Calculated properties

According to GGA-PBE, In4Ga4P5As3 (Cm) has an energy of formation of -0.28 eV/atom.
According to GGA-PBEsol, LiAlS2 (lithium aluminum disulfide) (P3m1) has an energy of formation of -1.13 eV/atom.
At the r²SCAN level, GaScSi2O7 (C2) shows an energy of formation of -2.99 eV/atom.
At the PBE+rVV10L level, Ta4CN (P312) (remark: doubtful: it includes the strain energy of another functional's geometry) shows an energy of formation of -0.82 eV/atom.
When FePO4 (P3121) is measured, the formation enthalpy is -1267 kJ/mol (α, 298 K). According to revTPSS, α-quartz-type iron phosphate (P3121) (remark: not the ground state; doubtful: it includes the strain energy of another functional's geometry) has an energy of formation of -1.77 eV/atom.
Experimentally, SiC (P63mc) has a formation enthalpy of -66.6 kJ/mol (4H). According to MACE-MPA-0 (machine-learned potential), 4H-silicon carbide (input structure: variant 1 in space group P63mc) has an energy of formation of -0.28 eV/atom.
In experiments on IrS2 (Pnma), the formation enthalpy is -138 kJ/mol, or -0.4768 eV/atom. According to LDA, IrS2 (iridium disulfide) (P-3m1) has an energy of formation of -0.49 eV/atom.
According to LDA, AlBi2ScO6 (P-6m2) has an energy of formation of -2.29 eV/atom.
According to SevenNet-0 (machine-learned potential), TiSnTe4 (P2/m) (remark: doubtful: it includes the strain energy of another functional's geometry) has an energy of formation of -0.46 eV/atom.
According to LAK, Ti3NbSi4 (Pm) (remark: doubtful: it includes the strain energy of another functional's geometry) has an energy of formation of -0.68 eV/atom.
At the GGA-PBEsol level, PtSiC (F-43m) shows an energy of formation of 0.88 eV/atom.
According to PET-OMAD-S (machine-learned potential), TaAgAs2 (R-3m) has an energy of formation of -0.04 eV/atom.
According to r²SCAN, LuNbO4 (lutetium niobate) (I41/amd) (remark: doubtful: it includes the strain energy of another functional's geometry) has an energy of formation of -3.22 eV/atom.
At the GGA-PBEsol level, spinel Lu2MgS4 (I41/amd before relaxation) shows an energy of formation of -1.93 eV/atom.
According to GGA-PBE, Pb4SSe3 (Pmm2) (remark: doubtful: it includes the strain energy of another functional's geometry) has an energy of formation of -0.55 eV/atom.
At the PET-OMat-S (machine-learned potential) level, W3TaGeSi7 (Cm) shows an energy of formation of -0.30 eV/atom.
According to SevenNet-l3i5 (machine-learned potential), Ga3InO6 (R32) has an energy of formation of -1.71 eV/atom.
According to GGA-PBE, La2Na2Si3O10 (I4/mmm) (remark: doubtful: it includes the strain energy of another functional's geometry) has an energy of formation of -2.71 eV/atom.
According to PBE+D3(BJ), AgSb2GaSe5 (P3m1) has an energy of formation of -0.28 eV/atom.
According to GGA-PBE, InBPAs (Pm) (remark: doubtful: it includes the strain energy of another functional's geometry) has an energy of formation of 0.13 eV/atom.
According to WC, NiPt2IrGe2 (P-4m2) (remark: doubtful: it includes the strain energy of another functional's geometry) has an energy of formation of -0.29 eV/atom.
According to vdW-DF-cx, Co2RhRu (P3m1) (remark: doubtful: it includes the strain energy of another functional's geometry) has an energy of formation of 0.09 eV/atom.
According to GGA-PBE, CsAu2Cl3 (Cmcm) has an energy of formation of -0.72 eV/atom.
At the MS2 level, Al2Ga2ScN5 (R3m) shows an energy of formation of -1.11 eV/atom.
According to GGA-PBE, MoNb (P4/mmm) has an energy of formation of 0.19 eV/atom.
According to PBE+D3(BJ), VMoSe2Te2 (P3m1) has an energy of formation of -0.47 eV/atom.
At the GGA-PBEsol level, Ca3Ag3PSb2 (P-6) shows an energy of formation of -0.75 eV/atom.
At the SevenNet-0 (machine-learned potential) level, InGaSbAs (P3m1) shows an energy of formation of -0.16 eV/atom.
At the PBE+D3 level, SnGe2SiO8 (Immm) (remark: doubtful: it includes the strain energy of another functional's geometry) shows an energy of formation of -1.75 eV/atom.
At the PW91 level, CrMoN2 (P-3m1) (remark: doubtful: it includes the strain energy of another functional's geometry) shows an energy of formation of -0.45 eV/atom.
According to r²SCAN, KNa2BN2 (I4/mmm) has an energy of formation of -0.69 eV/atom.
According to PW91, TaKO2S (P4mm) (remark: doubtful: it includes the strain energy of another functional's geometry) has an energy of formation of -2.15 eV/atom.